Within DFT (PBEsol), the band of the antisymmetric deformation of CH3 bonded to two Rh (the lower in wavenumber of 2 such; one mode per cell) at the reacting site after the step OMe* → O* + CH3* (earlier: OMe is adsorbed alone) on Rh(111) (clean) (1.0 nm² cell) (remark: not checked against measurements; the product may have lower forms) is found to have an infrared intensity I⊥ (per cell, field perpendicular to the surface plane) of 0.0 km/mol.
Within LAK with a full core hole on r²SCAN geometries, an O atom (neighbours Ga at 1.75 Å (which has 4 O), Ga at 1.76 Å (4 O); 1.56 Å from the defect) at an O vacancy (charge +2; the missing O was bonded to 2 Ga; nearest metals Ga at 2.7 Å, Ga at 2.7 Å, Ga at 2.9 Å, Ga at 2.9 Å and Ga at 3.4 Å) in amorphous InGaO_x (In/Ga = 1/5) (1 eV broadening, energy scale calibrated to ZnO's measured peak) (remark: not checked against measurements; a learned potential made the glass; includes a lasting rearrangement of the glass) is found to have an O K-edge XAS peak cross-section (1st of 4 peaks) of 0.80 Mb, an O K-edge XAS peak cross-section (peak 2 of 4) of 0.85 Mb, an O K-edge XANES peak cross-section (peak 3 of 4) of 0.50 Mb and an O K-edge XAS peak cross-section (peak 4 of 4) of 0.41 Mb.
The recoil ejection of H from the surface of clean Si(100)-p(2×2) buckled-dimer surface after addition of 13.5 H atoms per nm² (kick along the outward normal to the H atom, which has 1 H-Si bond to the surface and is outermost, 1.18 nm² cell at 0 K, one trajectory after a recoil of 4.337 eV) was studied in r²SCAN molecular dynamics, where its rise in potential energy 1.93 fs into the simulation equals 0.78 eV, its rise in potential energy 4.19 fs into the simulation equals 2.09 eV, its rise in potential energy 7.17 fs into the simulation equals 3.07 eV, its rise in potential energy 11.07 fs into the simulation equals 3.50 eV and its rise in potential energy 17.61 fs into the simulation equals 3.77 eV.
An O atom (neighbours Zn at 1.96 Å (which has 5 O), Zn at 1.98 Å (5 O), Ga at 2.00 Å (4 O), Zn at 2.02 Å (4 O)) in amorphous Ga-Zn oxide (Ga:Zn = 2:1) (defect-free, quenched sample 2, 1 eV broadening, energy scale calibrated to ZnO's measured peak) was studied in r²SCAN with a full core hole (remark: such values missed their lab check; a learned potential made the glass), where its oxygen K-edge XAS onset (0.25 Mb cross-section threshold) equals 532.19 eV, its center of mass of the O K-edge XAS spectrum between 528 and 548 eV equals 538.86 eV, its O K-edge NEXAFS peak position (1st of 3) equals 535.8 eV, its position of the 2nd of 3 oxygen K-edge absorption peaks equals 539.2 eV and its hν at O K-edge XAS peak 3 of 3 equals 546.3 eV.
an La atom occupying an Ru site in amorphous Ru50Zr50 (mean over sites) was studied in RPBE on r²SCAN geometries (remark: not checked against measurements; a learned potential made the glass; some hops end in hardly any well; only 1 site gave a value; sites were chosen for an easy hop of the host's atom), where its vacancy exchange barrier with a neighboring Ru vacancy equals 0.39 eV.
an O vacancy with added F near the interface of amorphous Al2O3 on SnO(001) (1.1 Å into the amorphous Al2O3 from interface 1) was studied in r²SCAN+rVV10 (remark: one site in one model; includes a wider rearrangement of the stack; not checked against measurements), where its E_bind of F (isolated-atom reference, positive = stable against loss of the atom), same charge 0 with and without the atom equals 5.34 eV.
Within RPBE//rev-vdW-DF2, CH3(ads) on (CH3)3CN-precovered Mo(110) with a (CH3)3CN areal density of 2.9 × 10^14 cm⁻² (1.75 nm² cell) (remark: the same calculation in rev-vdW-DF2 missed its lab check on clean surfaces) is found to have an E_ads (negative if bound) of -1.69 eV.
Within r2SCAN meta-GGA, an O vacancy near the interface of SiO2 on Si(001) (model 3) (5.7 Å into the amorphous SiO2 from interface 1, total charge 0, reaction: Si-Si + a free H atom → Si• + H-Si, or a bridge of H) (remark: one path at one site in one model; not checked against measurements) is found to have an energy of the transition state relative to the neutral site alone and a free H atom of -0.09 eV and an E_final (ref. neutral site + isolated H atom) of -1.85 eV.
Rh diffusion by exchange with a vacancy in platinum dialuminide (Fm-3m) (on Al's site, paired with a vacancy of Al) was studied in optB86b-vdW on r²SCAN geometries (remark: not checked against measurements; activation energies built on it missed their lab check), where its 3D migration barrier equals 1.98 eV and its peak energy of the highest impurity–vacancy exchange step, measured from the most strongly bound impurity–vacancy pair equals 2.02 eV.
Within harmonic transition-state theory on optB88-vdW//rev-vdW-DF2, the dissociation of adsorbed AlH(CH3)2 into adsorbed Al(CH3)2 and H on CH3-precovered Al/Rh-terminated RhAl(110) (7.9 CH3/nm²) (1.01 nm² cell) (remark: the same calculation in rev-vdW-DF2 missed its lab check on clean surfaces' barriers; the surface itself rearranges; the layer rearranges into a higher form than its reference, and a lower one may exist; any barrier to entering the layer is left out) is found to have a log10(reaction probability per collision from the gas) at 300 °C, site blocking by the layer ignored of -3.9.
B on Al's site next to B on Al's site in wurtzite AlN (P63mc) (charge -1, spin 1/2, about C1 symmetry, nucleus: Al with 4 N at 1.88 to 1.93 Å, 2.47 Å from the atom with the most spin) was studied in HSE06 hybrid DFT (remark: this charge is never the stable one; the isotropic part lacks core polarization), where its a_iso(²⁷Al) equals -10.7 MHz and its ²⁷Al dipolar hyperfine coupling b (A∥ = a_iso + 2b) equals 5.85 MHz.
An Al-on-Hf substitution in polar orthorhombic hafnium oxide (Pca21) (net spin 1 μB at charge 0 and 0 μB at charge -1) was studied in r2SCAN meta-GGA (remark: the same atoms are lower as another defect; from an extrapolated curve; such barriers missed their lab check, and real ones can be far lower), where its hole capture barrier Eb (classical, CCD, initial charge state q = -1) equals 0.10 eV and its Marcus barrier for hole capture in charge state -1 equals 0.13 eV.
Within r²SCAN+rVV10, rearranged bare monoclinic ZrO2(001) after adsorption of 2.8 HCl/nm² (1.07 nm² cell) (remark: a rebuilt layer, which a real surface needn't reach) is found to have a number of cleaved back bonds in the supercell of 1.
an As dangling bond (backed by three Ga) near the interface of HfO2 on GaAs(110) (1.2 Å into the GaAs from interface 2, the lower (110) face of GaAs against HfO2, total charge 0, reaction: As-H → bare As + H in a nearby bond) was studied in r²SCAN + harmonic transition-state theory (remark: one path at one site in one model; the bonds that change differ from those named; only H's modes are counted; no tunnelling; not checked against measurements), where its hydrogen-to-deuterium isotope effect on the forward reaction rate at 125 °C equals 2.8, its hydrogen-to-deuterium isotope effect on the forward reaction rate at 400 °C equals 1.9, its factor by which the reverse reaction is faster with hydrogen than with deuterium at 125 °C equals 2.7 and its factor by which the reverse reaction is faster with hydrogen than with deuterium at 400 °C equals 1.9.
the gas-phase protolysis TaHCp2(OH)2 + H2O → TaCp2(OH)3 + H2 was studied in PW6B95-D3(BJ)//ωB97X-D3(BJ) (remark: the same calculation in ωB97M-V missed its lab check on activation energies), where its enthalpy of the singlet transition state relative to the separated reactants at 298 K equals 80.8 kJ/mol.
Within r²SCAN+rVV10, the band of the rock of CH3 bonded to Si (the highest in wavenumber of 3 such; 3 modes per cell) at the reacting site before the step O-SiMe3* + SiH2Cl2 → O-SiH2Cl* + SiMe3Cl (earlier: SiMe3(NMe2) binds at O-H and loses NMe2 as HNMe2) on (101) surface of α-cristobalite SiO2 with 4.9 Q³ silanols/nm² (1.6 nm² cell) (remark: not checked against measurements) is found to have an infrared intensity I⊥ (per cell, field perpendicular to the surface plane) of 36 km/mol.
Within r2SCAN meta-GGA, an Y-on-Al substitution in IrAl (Pm-3m) is found to have a Bader charge on Y of 1.59 e, a magnetic moment on the Y atom of 0 Bohr magnetons, a relaxation volume of 13.0 Å³, a shortest yttrium-iridium distance of 2.71 Å and a shortest yttrium-aluminum distance of 3.03 Å.
Within HSE06 ΔSCF, a Zr atom (bonded to 6 O at 1.96 to 2.24 Å; 2.5 Å from the defect's centre; 0.7 Å into the amorphous ZrO2 from the interface) at an O vacancy (charge +2; 0.9 Å into the amorphous Al2O3 from the interface) in a stack of amorphous ZrO2 on amorphous Al2O3 (remark: atoms' shifts narrowly missed their lab check; one small model of the interface; includes a wider rearrangement of the stack; atoms move off their sites) is found to have a Zr 3d chemical shift relative to the same atom in the absence of the defect of -0.09 eV.
Within BEEF-vdW on rescaled rev-vdW-DF2 geometries, subsurface interstitial Cl under the Al-terminated γ-TiAl(110) surface (indices of the four-atom cell, 1.5 Cl atoms/nm², most stable site 2.15 to 5 Å deep) (remark: the same calculation in rev-vdW-DF2 missed its lab check on pure metals; metastable, as a structure with a displaced host atom lies lower) is found to have a ΔE_abs(Cl) vs. HCl(g) − ½ H2(g) (< 0 exothermic) of 3.33 eV and an E_rel with respect to Cl_ads of 4.65 eV.
An O atom (bonded to 1 In, 2 Ga and 1 Zn; 2.93 Å from the defect) at interstitial H (charge +1; as a hydroxyl; nearest metals Ga at 2.5 Å, Ga at 2.6 Å, Ga at 2.6 Å, Ga at 3.1 Å and Ga at 3.2 Å) in amorphous multicomponent oxide with In, Ga and Zn cations in a mole ratio of 1:4:1 was studied in r2SCAN meta-GGA (remark: not checked against measurements; a learned potential made the glass; without the cell's charged background, about 0.2 eV higher per unit of positive charge; with the core hole its sign may differ), where its initial-state O 1s core-level binding energy shift relative to the O average in the defect-free film equals -0.06 eV and its initial-state O 1s core-level binding energy shift relative to the same atom in the defect-free structure equals -0.03 eV.
Within RPBE, Zr diffusion along the coincidence interface of Rh(111) with O-terminated α-quartz SiO2(0001) (matched at 13:4 surface cells, rotated by 13.9°, SiO2 strained by -1.5% and -1.5%) (remark: the same calculation in r2SCAN missed its lab check; an idealized interface; metastable, as the host can rebuild around the defect) is found to have a segregation energy referenced to the solute's lowest-energy site in bulk Rh (negative values favor segregation) of -3.45 eV.
Within HSE06 hybrid DFT, a Sc-on-Hf substitution neighboring a W-on-Hf substitution in ordered Hf0.5Zr0.5O2 (Pc) (polar orthorhombic phase, Hf and Zr in alternate (001) planes, charge 0, spin 1/2, about C1 symmetry, nucleus: W with 7 O at 1.94 to 2.23 Å, part of the defect and with the most spin) (remark: transition-metal guests' couplings missed their lab check; the orbital term is left out, and may be large; the isotropic part lacks core polarization; in a test radical the isotropic part was over 25% off the all-electron value) is found to have an axial part b of the tungsten-183 hyperfine interaction (A∥ = a_iso + 2b) of -35.5 MHz.
Within LAK on r²SCAN geometries, an In atom (bonded to 5 O at 2.06 to 2.23 Å) in amorphous multicomponent oxide with In, Ga and Zn cations in a mole ratio of 1:3:6 (defect-free, quenched sample 5) (remark: such values missed their lab check, which had only other elements; a learned potential made the glass) is found to have an indium-115 quadrupolar coupling C_Q of -150 MHz.
Within r2SCAN meta-GGA, α-phase Ga2O3 (R-3c) where Si occupies 1.56% of the Ga sites, dopant density 6.5 × 10²⁰ cm⁻³ (periodic array of neutral dopants, at the undoped r2SCAN lattice, no spin-orbit coupling) (remark: the same calculation in HSE06 missed its lab check) is found to have an optical effective mass along the c axis (undoped host, rigid bands, same electron concentration) of 0.385 m_0 and a rigid-band optical mass m*_opt perpendicular to c of the undoped crystal at matched electron density of 0.368 m_0.
perovskite SrHfO3 with 2 Gd for Sr and 1 Sr vacancy in 8 formula units (lowest arrangement found, stress-free, space group Pm, pseudocubic axes a ≤ b ≤ c) was studied in DFT (PBEsol) (remark: the same calculation in PBEsol on the r2SCAN+rVV10 structure missed its lab check), where its optical dielectric constant along the a axis equals 4.41, its clamped-ion permittivity along the b axis equals 4.43 and its electronic (ion-clamped) permittivity along c equals 4.51.
Al-for-Mo substitution at the commensurate tetragonal MoSi2(110)/β-Si3N4(0001) interface (one solute atom per 0.53 nm², matched at 3:1 surface cells, rotated by 29.9°, Si3N4 strained by 3.1% and 2.8%) was studied in r2SCAN meta-GGA (remark: this method missed its lab check; an idealized interface, with no sites tried inside the Si3N4; the fracture surfaces are metastable; may not be fully relaxed; holds only for this coverage, as the guest rebuilds the face; includes a transfer of charge that parted faces wouldn't have), where its Rice-Wang embrittlement energy per solute atom, signed negative for embrittlers and positive for cohesion enhancers, solute ending up on the Si3N4 fracture surface equals -0.98 eV and its change in ideal work of separation per unit area on solute segregation, solute remaining on the Si3N4 surface equals -0.30 J/m2.
The band of the bend of NH bonded to two Si (one mode per cell) at the reacting site after the step N-HfCl(NH2)2* + NH3 → N-Hf(NH2)3* + HCl (earlier: HfCl4 binds at N-H and loses Cl as HCl, then NH3 replaces the grafted group's Cl with NH2, releasing HCl (twice)) on β-Si3N4(0001) surface terminated with 6.0 NH2 and 6.0 NH per nm² (1.5 nm² cell) was studied in rev-vdW-DF2 (remark: not checked against measurements; the product may have lower forms), where its infrared intensity I⊥ (per cell, field perpendicular to the surface plane) equals 0.5 km/mol.
Within harmonic transition-state theory on optB88-vdW//rev-vdW-DF2, the elementary step ZrI4* → ZrI3* + I* on D0₂₃-type ZrAl3(110) with Al termination (remark: the same calculation in rev-vdW-DF2 missed its lab check on barriers) is found to have a log10 of the rate constant of the forward reaction in s⁻¹ at 200 °C of 7.1, a log10 of the rate constant of the forward reaction in s⁻¹ at 300 °C of 8.1, a log10 of the rate constant of the forward reaction in s⁻¹ at 400 °C of 8.9, a base-10 logarithm of the per-site reverse rate constant in s⁻¹ at 300 °C and unit coverages of 8.1 and a log₁₀ of the surface reaction probability per collision from the gas phase at 300 °C of 0.0.
layered hexagonal AlN co-doped with 16.7 cat% Zn and 16.7 cat% Hf, held flat (clamped to the wurtzite phase's (0001) plane at -2% biaxial strain, one quasi-random Al32Zn8Hf8N48 cell) was studied in DFT (PBEsol) (remark: not checked against measurements), where its lattice constant a equals 3.154 Å and its lattice constant c equals 4.750 Å.
interstitial hydrogen in amorphous indium silicon zinc oxide (In:Si:Zn = 3:1:2) was studied in DD-PBE0 (remark: a learned potential made the glass; not checked against measurements; some of its traps are shallow in r2SCAN, and may ionise in a larger cell), where its std. dev. over samples of the +1/-1 transition energy level, most stable site for each charge equals 0.17 eV.
Within r²SCAN on HSE06 geometries, a Sn-on-La substitution in hexagonal lanthanum oxide (P-3m1) (charge 0, spin 1/2, about C3v symmetry, nucleus: O with 4 La at 2.36 to 2.47 Å, 3.95 Å from the atom with the most spin) (remark: this charge is never the stable one) is found to have a ¹⁷O NQCC of -0.40 MHz and an atomic spin population (Voronoi partitioning) of 0.020 electrons.
The P interstitial in ordered AlSb0.75As0.25 (P-43m) (an ordered alloy) was studied in HSE06 hybrid DFT (remark: a lower state may be missing; the guest may have taken a host atom's site; a charge may not be stable; a further charge may be stable; this method missed its lab check), where its maximum stable charge state equals 3 e.